Q: What does DFT-LDA give for a two-dimensional structure of Cr2Se2Te (bilayer, 180° twist, Te on top of Cr)?
A: The maximum spin magnetic moment on a single atom is 3.136 Bohr magnetons and the adhesion energy between the two layers is 0.342 J/m^2.